DFT results

Within r²SCAN+rVV10, a (10-1) slab of barium indium arsenide BaIn2As2 (space group P2/m) (terminated by In over In and In) is found to have a surface relaxation Δz of the outer In atoms (relative to the slab center, outward positive) of 0.17 Å. A (10-10) slab of barium molybdenum nitride Ba3MoN3 (space group P63/m) (terminated by Ba over N) was studied in r²SCAN+rVV10, where its surface relaxation Δz of the outer Ba atoms (relative to the slab center, outward positive) equals 0.00 Å. A (110) slab of Fe-Co compound FeCo3 (space group P4/mmm) (terminated by FeCo3 over FeCo3) was studied in r²SCAN, where its surface relaxation Δz of the outer Fe atoms (relative to the slab center, outward positive) equals 0.02 Å and its surface relaxation Δz of the outer Co atoms (relative to the slab center, outward positive) equals -0.06 Å. Within r²SCAN, a (011) slab of magnesium titanium nitride MgTi4N5 (space group Immm) (terminated by half a plane of Mg over N) is found to have a surface relaxation Δz of the outer Mg atoms (relative to the slab center, outward positive) of 0.12 Å. Within r²SCAN, a (100) slab of cobalt aluminum silicide CoAlSi (space group P21/m) (terminated by Si over Al) is found to have a surface relaxation Δz of the outer Si atoms (relative to the slab center, outward positive) of -0.09 Å. The (100) surface of ZnTiN2 (space group Pna21) (ending in ZnTiN2 over ZnTiN2) was studied in r²SCAN, where its surface relaxation Δz of the outer N atoms (relative to the slab center, outward positive) equals -0.06 Å, its surface relaxation Δz of the outer Ti atoms (relative to the slab center, outward positive) equals -0.03 Å and its surface relaxation Δz of the outer Zn atoms (relative to the slab center, outward positive) equals -0.39 Å. Within r²SCAN+rVV10, the (001) surface of Ba3Al2P4 (space group Pnma) (ending in Ba over P) is found to have a surface relaxation Δz of the outer Ba atoms (relative to the slab center, outward positive) of -0.26 Å. A (110) slab of Pd-Zr-Ga compound Pd2ZrGa (space group Fm-3m) (terminated by Pd2ZrGa over Pd2ZrGa) was studied in r²SCAN, where its surface relaxation Δz of the outer Pd atoms (relative to the slab center, outward positive) equals -0.11 Å, its surface relaxation Δz of the outer Zr atoms (relative to the slab center, outward positive) equals 0.08 Å and its surface relaxation Δz of the outer Ga atoms (relative to the slab center, outward positive) equals -0.09 Å. Within r²SCAN, a (110) slab of bismuth indium tantalum oxide BiInTaO6 (space group P42nm) (terminated by O over 2 O) is found to have a surface relaxation Δz of the outer O atoms (relative to the slab center, outward positive) of -0.07 Å. Within r²SCAN, a (10-1) slab of monoclinic sodium hexafluoroscandate (terminated by F over F) is found to have a surface relaxation Δz of the outer F atoms (relative to the slab center, outward positive) of -0.28 Å. A (10-11) slab of strontium aluminum hydride SrAl2H2 (space group P-3m1) (terminated by H over Al) was studied in r²SCAN, where its surface relaxation Δz of the outer H atoms (relative to the slab center, outward positive) equals -0.17 Å. Within r²SCAN, a (010) slab of wurtz-stannite Cu2MnSe4Si (terminated by 2 Se over 2 Cu) is found to have a surface relaxation Δz of the outer Se atoms (relative to the slab center, outward positive) of 0.08 Å.